Calculated properties

compound & symmetry & system & method & remark & result \\
\hline
Ca2BiO4 & Fd-3m & (111) surface, ending in 1.5 O (out of 4 O) over Bi, from the bulk band edges & HSE06 & - & CBM depth below vacuum 3.98 eV \\
monoclinic CdGeAsP & Cc & (001) slab, top layer half a plane of AsP, then CdGe, from the bulk band edges & HSE06 & - & CBM depth below vacuum 4.39 eV \\
triclinic CoAgPO$_4$ & P-1 & (001) slab, top layer O, then P & r2SCAN+U & - & average surface energy 0.68 J m-2; mean direction-averaged surface stress (tensile positive) 1.1 N/m \\
NaMgAs & P4/nmm & (100) surface, ending in half a plane of NaMgAs over NaMgAs, from the bulk band edges & r2SCAN & - & CBM depth below vacuum 2.61 eV \\
colusite Cu$_{13}$Ge$_3$MoS$_{16}$ & - & (110) slab, top layer half a plane of Cu$_3$GeS$_4$, then Cu$_3$GeS$_4$ and Cu$_4$MoS$_4$ & r2SCAN & - & mean tensile surface stress (τ$_{11}$ + τ$_{22}$)/2 0.0 N/m \\
hexagonal Au$_2$Nb & P6/mmm & (10-10) slab, top layer Au, then Nb & r2SCAN & - & change in distance of the outermost Au atoms from the slab midplane on relaxation 0.04 angstrom \\
SrRhPdBi$_2$(010) surface & P2$_1$/m, monoclinic & SrRhPdBi$_2$ termination above SrRhPdBi$_2$ & r2SCAN+rVV10 & - & mean tensile surface stress (τ$_{11}$ + τ$_{22}$)/2 1.7 N/m \\
SrO (strontium oxide) & - & Schottky pair, rock-salt & RPA+ on r2SCAN's orbitals & not checked against measurements & formation energy for well-separated, fully charged defects 5.41 eV \\
tetragonal Pt$_2$RhTi & P4/mmm & - & r2SCAN & - & mean atomic volume 14.6 Å³ per atom \\
beta-tellurium trioxide & - & neutral O vacancy (VO), O-rich & r2SCAN & - & E$_f$ 2.46 eV \\
cubic GaFeCo$_2$ & Fm-3m & - & r2SCAN & - & Co atomic magnetic moment μ(Co) 1.32 μB; Fe atomic magnetic moment μ(Fe) 2.95 μB; Ga atomic magnetic moment μ(Ga) -0.07 μB \\
orthorhombic Ru$_7$TiO$_{16}$ & Immm & neutral Ru vacancy (VRu), site 4j at 0.5 0 0.37, Ru-rich & r2SCAN & - & energy of formation with atoms fixed at their unrelaxed positions 5.90 eV; change in total magnetization -1.4 μB \\
Ba3MgPtO6 & R-3c & (11-20) surface, ending in 2 Ba over 2 O & r2SCAN & - & height of occupied surface states above the valence-band maximum (VBM) 0.18 eV; mean tensile surface stress (τ$_{11}$ + τ$_{22}$)/2 1.9 N/m \\
cubic Y$_3$Al$_5$O$_{12}$ (YAG) & Ia-3d & P interstitial migration, garnet, singly negative & r2SCAN & In r2SCAN a form with the displaced host atom further from the guest, or the host further rearranged, lies up to 0.3 eV below the lowest compact form & barrier to long-range migration in three dimensions 0.79 eV \\
rhombohedral GeSbTe$_3$ & R-3 & neutral Ge vacancy (VGe), Ge-rich & r2SCAN+rVV10 & - & E$_f$ 0.57 eV \\
rhombohedral Ag$_3$K$_3$As$_2$ & R-3m & substitutional Gd on the Ag site (GdAg) & r2SCAN+rVV10 with HSE06 band edges & 4f levels left out & (2+/+) charge transition level above the VBM 0.32 eV; (2+/+) charge transition level below the CBM 1.31 eV; (+/0) charge transition level above the VBM 1.14 eV; (+/0) charge transition level below the CBM 0.50 eV \\
monoclinic LiAsSe$_2$ & Cc & Li vacancy (VLi) & r2SCAN with HSE06 band edges & further charges may be stable & spectral width of the emission at room temperature (e⁻ capture, initial q = 0) 0.39 eV \\
ZnGeN2 & P21/c & (100) surface, ending in Zn over N, from the bulk band edges & HSE06 & - & CBM depth below vacuum 3.05 eV \\
tetragonal Ga$_5$PtU & P4/mmm & (001) slab, top layer half a plane of Pt, then 2 Ga & r2SCAN & - & surface formation energy 1.34 J m-2 \\
monoclinic Nb$_3$CuO$_8$ & P2$_1$/c & (10-2) slab, top layer O, then CuO & r2SCAN & - & computed forbidden gap width at the crystal surface 0.85 eV \\
orthorhombic V$_2$SrO$_5$ & Pmmn & (021) slab, top layer O, then O and V, from the bulk band edges & r2SCAN+U & - & ionization potential (IP) 5.67 eV \\
Mg(NO3)2·2H2O & P21/c & (001) surface, ending in O over half a plane of O and N & r2SCAN+rVV10 & - & change in distance of the outermost O atoms from the slab midplane on relaxation -0.16 angstrom \\
(Ga$_{0.896}$Al$_{0.104}$)$_2$O$_3$ & R-3c & random alloy & r2SCAN & - & formation enthalpy -2.19 eV per atom \\
scheelite-type YVO4 & I41/a & (001) surface, ending in 2 O over YV & r2SCAN & - & change in distance of the outermost O atoms from the slab midplane on relaxation -0.02 angstrom \\
orthorhombic Rh$_5$Sr$_2$B$_4$ & Fmmm & (111) slab, top layer Sr, then B & r2SCAN & - & electron work function 2.51 eV \\
orthorhombic Ir$_2$Mg$_2$Ge & Immm & (101) slab, top layer half a plane of Ge, then Mg & r2SCAN & - & change in distance of the outermost Ge atoms from the slab midplane on relaxation -0.08 angstrom \\
alpha-vanadium pentoxide & - & substitutional Mo on the vanadium site ($\mathrm{Mo_{V}}$) & r2SCAN+rVV10 with HSE06 band edges & further charges may be stable & 0–0 transition energy for hole capture starting from charge state 0 2.71 eV; relaxation energy for hole capture in charge state 0 0.49 eV; mean phonon energy ħω for hole capture at q = 0 89 meV; lower bound to the Huang-Rhys S factor for hole capture at a centre in charge state 0 5.5; classical barrier for nonradiative hole capture in charge state 0 2.54 eV; PL peak position for radiative hole capture by the 0 charge state 2.23 eV \\
Sr3P4 & Fdd2 & Se on P's site, site 16b at 0.09 0.17 0.99 & HSE06 & - & (+/0) charge transition level above the VBM 0.63 eV; (+/0) charge transition level below the CBM 0.87 eV; (0/-) charge transition level above the VBM 0.95 eV; (0/-) charge transition level below the CBM 0.54 eV \\
rhombohedral K$_{4}$ZnAs$_{2}$ & R$\bar{3}$m & O-for-As substitution (OAs), in the growth regime where the defect forms most readily & r2SCAN+rVV10 with HSE06 band edges & further charges may be stable & defect formation energy at the valence band maximum (q = +1) -0.25 eV; defect formation energy at the valence band maximum (q = -1) 2.98 eV \\
monoclinic GaNa$_3$B$_4$O$_9$ & P2$_1$/m & (120) slab, top layer O, then O, Na and B, from the bulk band edges & r2SCAN & - & ionization potential (IP) 6.98 eV \\
Y0.233Sr0.767Si & Cmcm & random alloy & r2SCAN & - & mean atomic volume 26.0 Å³ per atom \\
Heusler GaZrNi$_2$ & - & (111) slab, top layer half a plane of Ga, then Ni & r2SCAN & - & electron work function 4.79 eV \\